Computed values

BiEuO9W2 (Pnma) was studied in r²SCAN0, where its spin moment at the Eu site equals 5.90 μB.
Within revPBE+D3, EuB6 (Pm-3m) is found to have a spin moment at the Eu site of 6.66 μB.
Within LAK, EuCd2P2 (P-3m1) is found to have a spin moment at the Eu site of 6.88 μB.
EuLiPSe4 (Ama2) was studied in HSE06+D3, where its spin moment at the Eu site equals 6.91 μB.